Simulation summary

formula; symmetry; system; theory; remark; result
ReH⁻ + H dissociation channel of electron attachment to an isolated ReH2 molecule; -; -; PBE0-D3(BJ)//ωB97X-D3(BJ); "not checked against measurements; a ground state's spin is unsure"; thermochemical onset at 0 K 1.91 eV
amorphous SiOCN with 11% H (modelled as Si40O40N18C10H14); -; reaction Si-N + H2O → Si-OH + H-N of one molecule with one Si-N bond, at one 1.72 Å bond picked as typical, with the attacked Si bonded to 2 O and 2 N, and the leaving N to 3 Si at angles of 122° and 127° to the bond; PBE0-D3(BJ) on r2SCAN+rVV10 geometries; "barely checked against measurements; the glass is a bond-switching model; probably about 0.2 eV too low, to judge by coupled cluster on molecules; the attacked bond doesn't fully break"; "transition-state energy relative to the gas-phase molecule and pristine glass 1.43 eV; ETS − E(lowest state of the molecule beside the bond) 1.70 eV"
gas-phase dissociative ionization e⁻ + SiCl2(NHtBu) → SiCl2 + NHtBu⁺ (rearranged) + 2 e⁻; -; -; PBE0-D3(BJ)//ωB97X-D3(BJ); not checked against measurements; thermochemical onset at 0 K 7.58 eV
low quartz (SiO2); -; fluorine replacing oxygen complexed with fluorine replacing oxygen, charge 0, C1 symmetry, local vibrational mode: the only one, mainly a stretch of Si-F, in a phonon gap; r²SCAN; "its lab check passed, but had no case like this; the structure may be metastable in r2SCAN"; ²⁸Si→³⁰Si isotope shift of the harmonic frequency for one Si atom 1.57 Å from the defect's F -12.9 cm^-1
wurtzite AlN co-doped with Mg (12.5% of cation sites) and Zr (12.5% of cation sites); -; zero stress, one Al36Mg6Zr6N48 special quasirandom structure (SQS); r2SCAN+rVV10; -; "volume per cation 22.38 Å^3; ratio of the c to the a lattice parameter 1.556; u_avg (wurtzite internal parameter) 0.3905"
Mo(N(CH3)2)4 adsorbed on Mo(111); -; -; RPBE//rev-vdW-DF2; the same calculation in rev-vdW-DF2 missed its lab check; "adsorbate binding energy (negative = attractive) -0.41 eV; formation energy relative to Mo(s), CH4(g), NH3(g) and H2(g) 10.52 eV"
cubic IrAl; #221; free-standing (110) slab, 1.48 nm thick,, 7 monolayers, 300 K, transport along [001]; PBEsol + non-self-consistent spin-orbit coupling on rescaled r2SCAN geometries; not checked against measurements; "G_ball/W (ΔEF = -0.2 eV) 12.3 G₀/nm; G_ball/W (ΔEF = -0.1 eV) 11.6 G₀/nm; G_ball/W (ΔEF = +0.1 eV) 10.2 G₀/nm; G_ball/W (ΔEF = +0.2 eV) 9.38 G₀/nm"
reaction Ti(N(CH3)2)3* → Ti(N(CH3)2)2* + N(CH3)2* on Si-terminated C54-TiSi2(111); -; -; optB88-vdW//rev-vdW-DF2; this method puts whole depositions too far uphill; ΔE of reaction with adsorbates at infinite separation -0.25 eV
metathesis reaction TaF5 + Al(CH3)3 → Ta(CH3)F4 + Al(CH3)2F in the gas phase; -; -; transition-state theory with Eckart tunneling on PW6B95-D3(BJ)//ωB97X-D3(BJ); "not checked against measurements; in ωB97M-V at 300 °C it's limited by collisions, so only an upper bound; overstated, as the saddle lies below the reactants"; "log₁₀[k∞(100 °C)/(cm³ molec⁻¹ s⁻¹)] -9.5; log₁₀[k∞(200 °C)/(cm³ molec⁻¹ s⁻¹)] -9.5; log₁₀[k∞(300 °C)/(cm³ molec⁻¹ s⁻¹)] -9.5; log₁₀[k∞(400 °C)/(cm³ molec⁻¹ s⁻¹)] -9.5"
amorphous indium gallium zinc oxide with an atomic ratio of In:Ga:Zn = 3:1:1; -; O atom (neighbours Zn at 1.98 Å (which has 5 O), Zn at 2.05 Å (5 O), In at 2.08 Å (5 O), In at 2.46 Å (6 O)), melt-quench model no. 1, without defects; r²SCAN; "not checked against measurements; a learned potential made the glass"; ΔEB(O 1s, initial state) with respect to the pristine-film O average -0.14 eV
H-terminated Si(110) except at the reaction site; -; reaction SiCl4(g) → SiCl3* + Cl* (dissociative adsorption) at two top atoms that surface each other across a trough (bare Si and bare Si), 1.25 nm² slab cell; RPBE//r2SCAN+rVV10; not checked against measurements; "E_ads of the unreacted molecule (negative = bound) 0.20 eV; energy of the product relative to the separated reactants -1.25 eV"
α-Ga2O3; R-3c; Ag on Ga's site; r²SCAN; -; "Ag–O nearest-neighbour bond length for charge +2 2.01 Å; distance of the Ag atom from the lattice site, charge +2 0.16 Å; Ag–O nearest-neighbour bond length for charge +1 2.02 Å; distance of the Ag atom from the lattice site, charge +1 0.09 Å; Ag–O nearest-neighbour bond length for charge 0 2.09 Å; distance of the Ag atom from the lattice site, charge 0 0.02 Å"
gas-phase reaction SiH2(CH3)2 → Si(CH3)2 + H2; -; -; optB88-vdW//PBE0-D3(BJ); not checked against measurements; heat of reaction, ΔH, at 298 K 219.3 kJ mol⁻¹
reaction of HCl with GeF3(OSiH3) in water to give SiH3(OH) and GeF3Cl; -; 1 mol dm⁻³ in pure water, undissociated forms, no explicit solvent; r2SCAN-D4/SMD//B3LYP-D4; checked against only a few measurements; Gibbs free energy of reaction at 25 °C -19.2 kJ mol⁻¹
tetragonal ordered Ge0.25Si0.75; #115; potassium replacing silicon, ordered alloy, host site 2g (neighbors: 2 × Si, 2 × Ge, ⟨d⟩ = 2.38 Å); r²SCAN; the spin is unsure; "number of unpaired spins in charge state +1 2; number of unpaired spins in charge state 0 1; local magnetic moment on the K atom in charge state +1, within its PAW sphere 0.06 μ_B; local magnetic moment on the K atom in charge state 0, within its PAW sphere 0.03 μ_B"
CoH(PF3)2* on Al/Co-terminated CoAl(110); -; -; rev-vdW-DF2; some starts fell apart, so it may be short-lived; "shortest bond from adsorbate Co to surface Co 2.41 Å; minimum adsorbate–surface Co–Al distance 2.50 Å; minimum adsorbate–surface H–Co distance 1.60 Å; longest Co-P bond length in the adsorbate 2.06 Å; longest F-P bond length in the adsorbate 1.59 Å; d(Co–H) in the adsorbate 1.66 Å"
3C-SiC; F-43m; Ta on Si's site; DD-RSH-CAM + a hydrogenic model with r2SCAN's band mass; "spin-orbit coupling matters here, and is left out; less sure for a partly filled d or f shell"; "(+/0) donor level above the valence band 2.40 eV; (+/0) donor level below the conduction band 0.04 eV"
tetragonal ScAg2; #139; relaxed using the r2SCAN functional; r2SCAN + spin-orbit coupling + Boltzmann transport with a constant mean free path; not checked against measurements; "transverse orbital magnetoresistance Δρ/ρ at Bλ = 100 T nm (averaged over three axes) 0.42 %; transverse orbital magnetoresistance Δρ/ρ at Bλ = 1000 T nm (averaged over three axes) 18 %; relative resistivity change from orbital motion in a longitudinal magnetic field, averaged over three axes at Bℓ = 100 T nm 0.23 %; relative resistivity change from orbital motion in a longitudinal magnetic field, averaged over three axes at Bℓ = 1000 T nm 10 %"
non-crystalline In-Zn oxide of metal composition In:Zn = 1:2; -; "O atom (bonded to 2 In and 2 Zn; 3.39 Å from the defect) at interstitial H (charge -1; as H on metal; nearest metals Zn at 1.7 Å, Zn at 1.8 Å, In at 2.1 Å, Zn at 3.1 Å and Zn at 3.7 Å)"; HSE06 on r2SCAN geometries; "such values missed their lab check; a learned potential made the glass; usually not the lowest form at this charge; the sign means little, as η is near 1"; electric quadrupole coupling constant C_Q of the O-17 nucleus -3.97 MHz
MgAl2O4 spinel; Fd-3m; interstitial Mo; HSE06; this charge state isn't settled; Mo–O nearest-neighbour bond length for charge -2 2.01 Å
fluorinated Y2O3(111) surface of the bixbyite phase at a F coverage of 3.1 nm⁻²; -; reaction Y* + 3 F* + 2 SiCl4(g) → Y vacancy + YFCl2(g) + 2 SiFCl3(g) at a top Y atom (originally bonded to 3 O and 3 F), lateral cell area of 1.94 nm²; ωB97M-V//r2SCAN+rVV10; r2SCAN+rVV10 missed its lab check on which materials etch; energy change of the overall reaction per etched atom 8.00 eV
bare ruthenium(0001) versus amorphous HfO2, OH coverage 6.7 nm⁻²; -; "initial uptake of (cyclopentadienyl)tris(dimethylamido)hafnium after the inhibitor bis(dimethylamino)dimethylsilane (100 Pa; a layer with a one-molecule gap in each cell wherever it stays), P_prec = 10 Pa"; transition-state theory on r2SCAN+rVV10 (no better than guessing on published processes); "this method missed its lab check on sticking probabilities; first steps on ideal surfaces, not a film's selectivity; one patch of a glass that a learned potential made; this approach missed its lab check on selectivity; uptake on HfO2 is rough; uptake on Ru(0001) may be too high"; "base-10 logarithm of the uptake rate on Ru(0001) relative to HfO2 at 150 °C 0.8; base-10 logarithm of the uptake rate on Ru(0001) relative to HfO2 at 250 °C 2.7; base-10 logarithm of the uptake rate on Ru(0001) relative to HfO2 at 350 °C 3.8"
amorphous Si3N4 surface with 4.3 NH2 nm⁻² and 4.3 NH nm⁻²; -; "reaction N-H* + MoO2Cl2 → N-MoO2Cl* + HCl at a full inhibitor layer of pinacolborane (bound by HBpin + H* → BC6H12O2* + H2; 1.7 per nm²), less one molecule per cell,, 1.16 nm² supercell, gas pressure 10 Pa"; transition-state theory on HSE06-D3(BJ)//r2SCAN+rVV10; "not checked against measurements; its edge-sharing tetrahedra may be unusually reactive; one patch of a glass that a learned potential made; the slab has a lower form; with estimated vibrations"; "base-10 logarithm of the per-site net rate in s⁻¹ at 250 °C, assuming no competing reactions 0.7; base-10 logarithm of the per-site net rate in s⁻¹ at 400 °C, assuming no competing reactions 2.9; base-10 logarithm of the per-site net rate in s⁻¹ at 550 °C, assuming no competing reactions 2.5"
interstitial N2 in a-InGaZnO with In:Ga:Zn = 1:2:1; -; q = 0, uncoordinated N2 molecule, no metal bonded to either N; r²SCAN; a learned potential made the glass; "N–N bond length 1.096 Å; highest harmonic wavenumber of the defect with the host atoms frozen 2372 cm^-1; average Bader effective charge of the N in question -0.04 e"
wurtzite AlN co-doped with Be (12.5% of cation sites) and Si (12.5% of cation sites); -; zero stress, one Al36Be6Si6N48 special quasirandom structure (SQS); r²SCAN; the same calculation in r2SCAN+rVV10 missed its lab check; "ε∞,⊥ 4.25; electronic contribution-only relative permittivity ε∞,33, 3 ∥ c 4.46"
atomic Cl adsorbed on Si-terminated NiSi2(111); -; -; detailed balance with unit sticking on r2SCAN+rVV10//rev-vdW-DF2; the same calculation in rev-vdW-DF2 missed its lab check on binding energies; "log₁₀ of the desorption rate coefficient in s⁻¹ at 200 °C -24.6; log₁₀ of the desorption rate coefficient in s⁻¹ at 300 °C -17.9; log₁₀ of the desorption rate coefficient in s⁻¹ at 400 °C -13.1"
Ta dopant on the Hf site at the 180° (010) domain wall in orthorhombic Pca2_1 HfO2; -; DW type: tetragonal pattern conserved with no polar-layer offset, charge: +1, defect position in nonpolar parent cell: (0, 0, 0), DW area per defect: 53 Å², DW motion: O stays in its cation tetrahedron; PBEsol on r2SCAN+rVV10 geometries; not checked against measurements; domain-wall propagation barrier in the absence of the defect, at equal wall area 0.234 eV
single GeSe sheet adopting the SnS crystal structure; -; initialized with a polar distortion and relaxed; LDA; not checked against measurements; calculated band gap 0.81 eV
rhombohedral ZnInGaO4; #160; calcium replacing indium; DD-RSH-CAM; -; "Ca–O nearest-neighbour bond length for charge +1 2.20 Å; distance of the Ca atom from the lattice site, charge +1 0.33 Å; Ca–O nearest-neighbour bond length for charge 0 2.21 Å; distance of the Ca atom from the lattice site, charge 0 0.16 Å; Ca–O nearest-neighbour bond length for charge -1 2.31 Å; distance of the Ca atom from the lattice site, charge -1 0.01 Å"
gaseous Mg(EtCp)2; -; name: bis(ethylcyclopentadienyl)magnesium; ωB97X-D3(BJ); -; ZPE 7.698 eV
P + Cu system (two neutral atoms in free space); -; lowest electronic state found, classical scattering, repulsive part of the potential, vs. center-of-mass energy; scalar-relativistic PBE0; not checked against measurements; "momentum-transfer cross section at 100 eV 2.89 Å²; momentum-transfer cross section at 300 eV 1.76 Å²; momentum-transfer cross section at 1000 eV 0.910 Å²; momentum-transfer cross section at 3000 eV 0.426 Å²"
hexagonal close-packed Ru; -; substitutional indium dopant; GGA-PBEsol; this method missed its lab check; "P_min, lowest principal value of the elastic dipole tensor Pij (P > 0 for expansion) 10.5 eV; median of the three elastic dipole tensor eigenvalues (positive when the crystal tends to expand) 10.5 eV; maximum eigenvalue of the elastic dipole tensor Pij (positive = expansive) 15.7 eV"